DFT results

| Compound | Case | Method | Remark | Activation barrier relative to the adsorbed reactant [eV] | Coverage-induced shift of the transition-state energy from its clean-surface value, both relative to the gas phase [eV] |
|---|---|---|---|---|---|
| reaction Ru(EtCp)2* → Ru(cyclo[C(CHCH3)CHCHCHCH])(EtCp)* + H* on Ru(0001) precovered with 10.1 H per nm² | surface cell area 1.59 nm² | optB88-vdW//rev-vdW-DF2 | the same calculation in rev-vdW-DF2 missed its lab check on clean surfaces' barriers; the search may have missed a lower arrangement of the layer | 0.63 | 0.28 |